r²SCAN gives phosphorus at the silicon position in sinoite (Si₂ON₂) a Bader charge of the P atom in charge state -3 of 0.77 e.
r²SCAN+rVV10 gives a neutral P atom on C's site in H-covered diamond(111) (0.88 nm² cell) (remark: a carrier lies partly on the slab's underside; a state is metallic, and so sensitive to the k-mesh; charges from the smooth valence density) a Bader charge of the P atom (in the second atomic layer) of 2.86 e, a Bader charge of the P atom (in the third atomic layer) of 2.90 e, a Bader charge of the P atom (in the fourth atomic layer) of 2.96 e and a Bader charge of the P atom (in the eighth atomic layer) of 2.98 e.
r²SCAN+rVV10 predicts that phosphorus at the germanium position in ordered GeSe₀.₂₅S₀.₇₅ (space group P-1) (at the 2i position of the ordered alloy, a site surrounded by 2 S and 1 Se atoms at 2.47 Å on average) has a Bader charge of the P atom in charge state +1 of 0.73 e and a Bader charge of the P atom in charge state -1 of 0.21 e.